1. m-HfO<sub>2</sub>(-111) surface, modified from bare by replacing O with 2 Cl (3.1 nm⁻²), recoil ejection of Hf from the surface, kick along the outward normal to the Hf atom, which has 5 Hf-O and 1 Hf-Cl bonds to the surface and lies 2.63 Å below the highest atom, 1.31 nm² cell at 0 K, one trajectory after a recoil of 22.56 eV: r2SCAN molecular dynamics (remark: may be off, as the trajectory didn't conserve energy well) rise in potential energy 10.41 fs into the simulation 1.85 eV, rise in potential energy 22.27 fs into the simulation 4.75 eV, rise in potential energy 35.43 fs into the simulation 6.42 eV, rise in potential energy 47.62 fs into the simulation 8.44 eV, rise in potential energy 64.22 fs into the simulation 10.97 eV, rise in potential energy 85.56 fs into the simulation 13.49 eV
2. clean (100) surface of copper, one impact of a neutral 25 eV Ar atom, incident along the normal, on a line that passes 0.95 Å from Cu at the top and 1.75 Å from Cu at the top, slab at 0 K, depths below the host's highest atom, negative above it: r2SCAN molecular dynamics (remark: one trajectory, not a mean) rise in potential energy 195.4 fs into the simulation 7.46 eV
3. β-Si<sub>3</sub>N<sub>4</sub>(0001) carrying 6.0 nm⁻² NH<sub>2</sub> and 6.0 nm⁻² NH, NH<sub>2</sub>-to-F exchanged at 6.0 nm⁻², one impact of a neutral 25 eV Ar atom, incident along the normal, on a line that passes 0.14 Å from H 0.7 Å above the top and 0.53 Å from N 0.2 Å below the top, slab at 0 K, depths below the host's highest atom, negative above it: r2SCAN molecular dynamics (remark: the total energy wasn't well conserved; one trajectory, not a mean) rise in potential energy 1.2 fs into the simulation -0.03 eV, rise in potential energy 7.1 fs into the simulation 0.04 eV, rise in potential energy 13 fs into the simulation 0.98 eV, rise in potential energy 20 fs into the simulation 5.69 eV, rise in potential energy 27.8 fs into the simulation 11.62 eV, rise in potential energy 28.5 fs into the simulation 11.84 eV
4. clean (110) surface of tungsten, one impact of a neutral 50 eV Ar atom, incident at 75° from the normal, on a line that passes 1.79 Å from W at the top and 1.24 Å from W at the top, slab at 0 K, depths below the host's highest atom, negative above it: r2SCAN molecular dynamics (remark: one trajectory, not a mean) rise in potential energy 25.9 fs into the simulation 0.04 eV, rise in potential energy 30.1 fs into the simulation 0.13 eV, rise in potential energy 64 fs into the simulation 3.08 eV, rise in potential energy 94 fs into the simulation 1.48 eV, rise in potential energy 127.9 fs into the simulation 0.47 eV, rise in potential energy 161.6 fs into the simulation 0.33 eV
5. clean TiN(100), one impact of a neutral 50 eV Ar atom, incident along the normal, aimed at a point 0.1 Å from the highest atom, which is N, on a line that passes 0.10 Å from N at the top and 0.10 Å from Ti 2.2 Å below the top, slab at 0 K, depths below the host's highest atom, negative above it: r2SCAN molecular dynamics (remark: one trajectory, not a mean) rise in potential energy 26.3 fs into the simulation 33.34 eV, rise in potential energy 48.5 fs into the simulation 32.25 eV, rise in potential energy 112.3 fs into the simulation 23.74 eV, rise in potential energy 143.1 fs into the simulation 21.00 eV, rise in potential energy 167.1 fs into the simulation 16.43 eV, rise in potential energy 191.2 fs into the simulation 19.51 eV
6. α-quartz SiO<sub>2</sub>(0001) with 9.7 geminal silanols/nm² and 2.8 added HF/nm², one impact of a neutral 50 eV Ar atom, incident along the normal, on a line that passes 1.49 Å from H 2.4 Å above the top and 1.65 Å from O 1.6 Å above the top, slab at 0 K, depths below the host's highest atom, negative above it: r2SCAN molecular dynamics (remark: the total energy wasn't well conserved; one trajectory, not a mean) rise in potential energy 0.8 fs into the simulation -0.03 eV, rise in potential energy 5 fs into the simulation -0.01 eV, rise in potential energy 9.2 fs into the simulation 0.32 eV, rise in potential energy 13.4 fs into the simulation 1.74 eV, rise in potential energy 17.6 fs into the simulation 4.15 eV, rise in potential energy 22 fs into the simulation 5.91 eV
7. m-ZrO<sub>2</sub>(-111) surface, modified from bare by replacing O with 2 F (10.5 nm⁻²), recoil ejection of ZrF from the surface, kick along the outward normal to the group ZrF as a whole with ligands that it shared with its neighbours, which has 3 Zr-O, 4 Zr-F and 1 F-Zr bonds to the surface and whose Zr lies 4.33 Å below the highest atom, 1.33 nm² cell at 0 K, one trajectory after a recoil of 19.78 eV: r2SCAN molecular dynamics (remark: may be off, as the trajectory didn't conserve energy well) rise in potential energy 278.82 fs into the simulation 11.26 eV
8. (100) surface of silicon, initially bare with p(2×2) buckled dimers, after addition of 10.2 chlorine atoms per square nanometer, one impact of a neutral 15 eV Ar atom, incident along the normal, aimed at a point 0.1 Å from the highest Si atom, on a line that passes 1.85 Å from Cl 1.0 Å above the top and 0.10 Å from Si at the top, slab at 0 K, depths below the host's highest atom, negative above it: r2SCAN molecular dynamics (remark: one trajectory, not a mean) rise in potential energy 1.3 fs into the simulation -0.02 eV, rise in potential energy 8.9 fs into the simulation 0.09 eV, rise in potential energy 16.7 fs into the simulation 0.95 eV, rise in potential energy 24.9 fs into the simulation 4.28 eV, rise in potential energy 35.9 fs into the simulation 9.31 eV, rise in potential energy 38.4 fs into the simulation 9.31 eV
9. monolayer of MoS<sub>2</sub> with S replaced by F at 2.9 per nm², recoil ejection of MoF from the surface, kick along the outward normal to the group MoF as a whole with ligands that it shared with its neighbours, which has 5 Mo-S and 1 F-Mo bonds to the surface and whose Mo lies 1.53 Å below the highest atom, 1.40 nm² cell at 0 K, one trajectory after a recoil of 14.24 eV: r2SCAN molecular dynamics rise in potential energy 10.66 fs into the simulation 2.71 eV, rise in potential energy 24.28 fs into the simulation 5.22 eV, rise in potential energy 40.89 fs into the simulation 6.68 eV, rise in potential energy 59.12 fs into the simulation 8.19 eV, rise in potential energy 78.47 fs into the simulation 7.86 eV, rise in potential energy 94.81 fs into the simulation 7.70 eV
10. initially bare MgO(100) surface with O replaced by 2 Cl (0.7 per nm²), recoil ejection of Mg from the surface, kick along the outward normal to the Mg atom, which has 4 Mg-O and 1 Mg-Cl bonds to the surface and lies 2.45 Å below the highest atom, 1.41 nm² cell at 0 K, one trajectory after a recoil of 12.66 eV: r2SCAN molecular dynamics rise in potential energy 5.43 fs into the simulation 0.80 eV, rise in potential energy 11.16 fs into the simulation 2.42 eV, rise in potential energy 16.38 fs into the simulation 3.96 eV, rise in potential energy 23.49 fs into the simulation 5.89 eV, rise in potential energy 32.1 fs into the simulation 7.84 eV, rise in potential energy 40.68 fs into the simulation 8.99 eV
11. bare amorphous Al2O3, one impact of a neutral 5 eV H atom, incident along the normal, on a line that passes 0.79 Å from O 0.6 Å below the top and 0.88 Å from Al 1.2 Å below the top, slab at 0 K, depths below the host's highest atom, negative above it: r2SCAN molecular dynamics (remark: one trajectory, not a mean; a learned potential made the glass) rise in potential energy 0.3 fs into the simulation -0.03 eV, rise in potential energy 2.3 fs into the simulation -0.04 eV, rise in potential energy 4.3 fs into the simulation 0.11 eV, rise in potential energy 6.4 fs into the simulation 0.90 eV, rise in potential energy 9.1 fs into the simulation 4.17 eV, rise in potential energy 10.1 fs into the simulation 3.27 eV
12. pristine Si<sub>0.5</sub>Ge<sub>0.5</sub>(100) in the p(2×2) asymmetric-dimer configuration, one impact of a neutral 35 eV Ar atom, incident along the normal, aimed at a point 0.1 Å from the highest atom, which is Ge, on a line that passes 0.09 Å from Ge at the top and 1.84 Å from Ge 1.7 Å below the top, slab at 0 K, depths below the host's highest atom, negative above it: r2SCAN molecular dynamics (remark: one trajectory, not a mean) rise in potential energy 1 fs into the simulation 0.00 eV, rise in potential energy 6 fs into the simulation 0.13 eV, rise in potential energy 11 fs into the simulation 0.92 eV, rise in potential energy 16.2 fs into the simulation 4.43 eV, rise in potential energy 23.4 fs into the simulation 22.23 eV, rise in potential energy 43.8 fs into the simulation 2.38 eV
13. initially bare Al(110), then modified (added Cl: 4.4 per nm²), recoil ejection of AlCl from the surface, kick along the outward normal to the group fragment of 1 Al and 1 Cl as a whole with ligands that it shared with its neighbours, which has 7 Al-Al, 1 Al-Cl and 1 Cl-Al bonds to the surface and whose Al lies 2.12 Å below the highest atom, 0.90 nm² cell at 0 K, one trajectory after a recoil of 3.208 eV: r2SCAN molecular dynamics rise in potential energy 17.05 fs into the simulation 0.65 eV, rise in potential energy 40.2 fs into the simulation 1.02 eV, rise in potential energy 64.8 fs into the simulation 1.51 eV, rise in potential energy 89.43 fs into the simulation 1.62 eV, rise in potential energy 116.7 fs into the simulation 1.81 eV, rise in potential energy 147.87 fs into the simulation 2.08 eV
14. initially bare cubic TaN(100), then modified (N replaced by O: 1.3 per nm²), recoil ejection of O from the surface, kick along the outward normal to the O atom, which has 1 O-Ta bond to the surface and is outermost, 0.77 nm² cell at 0 K, one trajectory after a recoil of 9.049 eV: r2SCAN molecular dynamics rise in potential energy 5.51 fs into the simulation 3.10 eV, rise in potential energy 12.94 fs into the simulation 6.09 eV, rise in potential energy 23.48 fs into the simulation 7.42 eV, rise in potential energy 35.14 fs into the simulation 8.02 eV, rise in potential energy 51.83 fs into the simulation 8.38 eV